## TaNbCo3Ru (P2/m, #10), SL with (m, n) = (1, 1)
DFT (PBEsol) results
DOS within ~0.4 eV of EF: 1.419 states/eV per atom
spin polarisation of the electronic states near the Fermi level: -1.16 %
maximum local spin moment: 0.078 μ_B

## Rh3Ir (I4/mmm, #139)
LDA (VWN) results
DOS within ~0.4 eV of EF: 1.247 states/eV per atom

## BaCaAg (Cmcm, #63)
DFT-LDA results
DOS within ~0.4 eV of EF: 0.902 states/eV per atom

## MgLaGa4 (F-43m, #216)
r2SCAN meta-GGA results
DOS within ~0.4 eV of EF: 0.648 states/eV per atom

## TaNbNi3 (P4mm, #99), SL with (m, n) = (1, 1)
DFT (PBEsol) results
DOS within ~0.4 eV of EF: 0.605 states/eV per atom

## Y4CdAuZn2 (Pmm2), 1 + 1 superlattice
DFT (PBEsol) results
DOS within ~0.4 eV of EF: 0.842 states/eV per atom

## TiRu (P4/nmm, #129)
DFT (PBEsol) results
DOS within ~0.4 eV of EF: 0.884 states/eV per atom

## Ba2Zn4Si3Ge (Amm2, #38)
HSE06 hybrid DFT results
DOS within ~0.4 eV of EF: 0.141 states/eV per atom

## Zr4C (Pm-3m, #221)
SCAN results
DOS within ~0.4 eV of EF: 1.079 states/eV per atom

## Ti4CN (Pmma, #51), SL with (m, n) = (2, 2)
DFT (PBEsol) results
DOS within ~0.4 eV of EF: 0.616 states/eV per atom

## TiVB2 (Amm2, #38), SL with (m, n) = (1, 1)
r2SCAN-L results
DOS within ~0.4 eV of EF: 0.443 states/eV per atom

## Ti2Cu5Ni5 (Pmmm, #47), SL with (m, n) = (1, 1)
r2SCAN+rVV10 results
DOS within ~0.4 eV of EF: 0.525 states/eV per atom

## Mg2YLuAu4Zn4 (P2/m, #10), SL with (m, n) = (1, 1)
r2SCAN meta-GGA results
DOS within ~0.4 eV of EF: 0.404 states/eV per atom

## TiNiPt2AlGa (Pmm2), 1 + 1 superlattice
DFT (PBEsol) results
DOS within ~0.4 eV of EF: 0.669 states/eV per atom

## HfZr2AlN (Cmcm)
optB86b-vdW results
DOS within ~0.4 eV of EF: 0.589 states/eV per atom

## Y6PdPtZn4 (Pmmm), 2 + 2 superlattice
DFT (PBEsol) results
DOS within ~0.4 eV of EF: 0.681 states/eV per atom